First-principles data

Ra2MoO5 [Pna21, #33] by r²SCAN → ρ 7.84 g/cm3, energy relative to competing phases -31 meV atom⁻¹, cohesive energy 5.58 eV atom⁻¹
Li6SrSi [R-3m, #166] by r²SCAN → ρ 1.46 g/cm3, cohesive energy 2.10 eV atom⁻¹, electronic DOS g(EF) 0.268 per eV per atom
CaMg5Sb2As2 [P-3m1] by r2SCAN+rVV10 → ρ 3.76 g/cm3, energy relative to competing phases 47 meV atom⁻¹, cohesive energy 3.08 eV atom⁻¹
Pt2HfIn [Fm-3m, #225] by r²SCAN → ρ 15.92 g/cm3, cohesive energy 5.93 eV atom⁻¹, electronic DOS g(EF) 0.467 per eV per atom
TlIF6 [R-3] by r2SCAN+rVV10 → ρ 4.99 g/cm3, cohesive energy 2.85 eV atom⁻¹
BaTeO3 [Pna21] by r²SCAN → ρ 5.60 g/cm3, energy relative to competing phases 38 meV atom⁻¹, cohesive energy 4.62 eV atom⁻¹
Ca6GeN2Se [Cmmm, #65] by r²SCAN → ρ 3.22 g/cm3, energy relative to competing phases -41 meV atom⁻¹, cohesive energy 4.07 eV atom⁻¹
HoNb21O54 [P2] by r²SCAN → ρ 4.67 g/cm3, energy relative to competing phases 24 meV atom⁻¹